formula	system	theory	remark	initial-state In 1s core-level shift (CLS) from the mean In binding energy in the defect-free film [eV]	ΔEB(In 1s, initial state) with respect to the same site in the defect-free cell [eV]
a-InGaZnO4	In atom (bonded to 5 O; 3.64 Å from the defect) at interstitial H (charge +1; as a hydroxyl; nearest metals Zn at 2.3 Å, In at 2.5 Å, In at 2.6 Å, Ga at 2.8 Å and Zn at 3.0 Å)	r2SCAN	not checked against measurements; a learned potential made the glass; without the cell's charged background, about 0.2 eV higher per unit of positive charge; with the core hole its sign may differ	0.11	-0.01